Simulation summary

Task: estimate the DD-PBE0 result for SnWMoS6 (No. 8).
Answer: computed band-gap energy 0.7 eV

Q: What does r²SCAN give for N2H8AtCl (No. 216)?
A: The ε(0) is 11.

Task: estimate the GGA-PBEsol result for KCuCl2 (No. 166) (+2% isotropic strain within the (0001) plane).
Answer: computed band-gap energy 3.1 eV

Task: estimate the HSE06+D3 result for ScClIBr (No. 5).
Answer: V/N 34 Å³/atom